Computed values

Q: What does r2SCAN+rVV10 give for a free-standing ZrO₂ slab (parent phase: polar orthorhombic Pca21, orientation: (101), cation layers: 8) (polar axis [001], H₂O-covered surfaces (3 H₂O/37 Å² each)) (remark: not checked against measurements; it may have no barrier to the lower form; only metastable)?
A: The avg. O bond length (O CN = 3, positive polar face) is 2.11 angstrom, the average Bader charge on O atoms bonded to 3 cations at the positively polarized surface is -1.32 e, the mean metal–OH distance for OH bonded to 1 metal atom at the positive polar face is 2.13 angstrom, the average Bader charge qB of OH attached to 1 cation on the positively polarised face is -0.70 e, the d_avg(OH–cation) for 2-fold coordination at the positive polar surface is 2.19 angstrom and the average Bader charge of OH coordinated to 2 cations on the positively polarized surface is -0.70 e.

Q: What does r2SCAN+rVV10 give for a self-supporting (100)-cut sheet of tetragonal anatase (I41/amd) TiO₂ made up of 8 layers of cations (2×1 cell, with 2 × (O replaced by 2 F) on each face per 72 Å² cell) (remark: not checked against measurements)?
A: The average bond length d_avg of surface O coordinated to 3 metal atoms is 1.97 angstrom and the average Bader charge of 3-fold coordinated surface O is -1.20 e.